| formula | space group | method | incompressibility [GPa] |
|---|---|---|---|
| intermetallic Mg2ZnAl | Amm2 | r²SCAN | 56 |
| sodium zinc phosphide NaZnP | P4/nmm | r²SCAN | 49 |
| Ge3TeSe2 | P3m1 | r2SCAN+rVV10 | 40 |
| Hf3NbFe4 | P4/mmm | r²SCAN | 163 |
| Hg(ClO3)(OH) | Pbcm | r2SCAN+rVV10 | 38 |
| intermetallic Ta4Nb3Ru | P4/mmm | r²SCAN | 209 |
| Sc4SnTe4 | C2/m | r2SCAN+rVV10 | 48 |
| (UO2)2(C2O4)(OH)2·2H2O | P-1 | r2SCAN+rVV10 | 32 |
| LaAgIn5 | P4/mmm | r²SCAN | 56 |
| ordered Hf2Se0.5S0.5 | P-6m2 | r²SCAN | 132 |
| HgAsP | P-1 | r2SCAN+rVV10 | 32 |
| C12H8AgN3O3S | P-1 | r2SCAN+rVV10 | 17 |
| YAu4Zn6 | P-6m2 | r²SCAN | 108 |
| yttrium scandium aluminum sulfide Y2ScAlS6 | R3 | r²SCAN | 79 |
| zirconium bismuth phosphide Zr2BiP | R3m | r²SCAN | 112 |
| Zr4NiBi2 | I4/mcm | r²SCAN | 86 |
| scandium cobalt silicide ScCoSi2 | Pnma | r²SCAN | 149 |
| intermetallic La2Au3InAl4 | P-4m2 | r²SCAN | 96 |
| calcium cobalt oxide Ca4CoO6 | R-3c | r2SCAN+U | 124 |
| MnGeS4 | C2/m | r2SCAN+rVV10 | 40 |
| NiSeCl | Pmmn | r2SCAN+rVV10 | 37 |
| Sr2MgZn2Sn2(PO4)4 | P1 | r²SCAN | 47 |
| intermetallic NbPd6Pt2 | C2/m | r²SCAN | 211 |
| intermetallic MgTi3Co4 | R-3m | r²SCAN | 145 |